At the PBEsol level, a (100)-oriented surface of stishovite (silicon(IV) oxide) (d_slab = 6.4 Å) shows an IP of 8.7 eV. Experimentally, SiO2 (amorphous) has an ionisation energy of 9.4 eV.